Within HSE06 with r2SCAN's spin-orbit shift, the 2D heterostructure ZrSSe/PtSSe is found to have a calculated lower sheet's gap of 2.11 eV and a calculated upper sheet's gap of 1.38 eV. Within HSE06 with r2SCAN's spin-orbit shift, the 2D heterostructure PtTeS/HfSeS is found to have a calculated lower sheet's gap of 1.41 eV and a calculated upper sheet's gap of 1.23 eV. ZrSe3 on ZrNCl was studied in HSE06 with r2SCAN's spin-orbit shift, where its calculated lower sheet's gap equals 2.88 eV and its calculated upper sheet's gap equals 1.22 eV. PtSeTe on Mo0.25W0.75Te2 was studied in HSE06 with r2SCAN's spin-orbit shift, where its calculated lower sheet's gap equals 1.22 eV and its calculated upper sheet's gap equals 1.13 eV. the 2D heterostructure ZrSeS/PtSTe was studied in HSE06 with r2SCAN's spin-orbit shift (remark: unreliable, as it has next to no gap), where its calculated lower sheet's gap equals 1.23 eV and its calculated upper sheet's gap equals 1.38 eV. Within HSE06 with r2SCAN's spin-orbit shift, the 2D heterostructure WSSe/SnS2 is found to have a calculated lower sheet's gap of 2.46 eV and a calculated upper sheet's gap of 1.90 eV. the 2D heterostructure PtSTe/PtSe2 was studied in HSE06 with r2SCAN's spin-orbit shift, where its calculated lower sheet's gap equals 1.74 eV and its calculated upper sheet's gap equals 1.23 eV. the 2D heterostructure W0.25Mo0.75Se2/GaS was studied in HSE06 with r2SCAN's spin-orbit shift, where its calculated lower sheet's gap equals 3.30 eV and its calculated upper sheet's gap equals 1.78 eV. the 2D heterostructure ZrSe2/W0.25Mo0.75S2 was studied in HSE06 with r2SCAN's spin-orbit shift, where its calculated lower sheet's gap equals 2.06 eV and its calculated upper sheet's gap equals 1.08 eV. Bi2Te3 on HfSSe was studied in HSE06 with r2SCAN's spin-orbit shift, where its calculated lower sheet's gap equals 1.41 eV. Within HSE06 with r2SCAN's spin-orbit shift, the 2D heterostructure ScOBr/antimonene is found to have a calculated lower sheet's gap of 1.47 eV and a calculated upper sheet's gap of 4.83 eV. the 2D heterostructure YOI/PbI2 was studied in HSE06 with r2SCAN's spin-orbit shift, where its calculated lower sheet's gap equals 2.54 eV and its calculated upper sheet's gap equals 4.44 eV.